{"formula": "Mg2CrIr5B2(110)", "sg": "P4/mbm, tetragonal", "case": "top layer 2 Cr, then MgIr2 and, on the other side, top layer MgIr2, then B", "xc": "DFT-r2SCAN", "mean surface energy [J/m²]": 2.27, "mean tensile surface stress averaged over directions [N/m]": 3.1}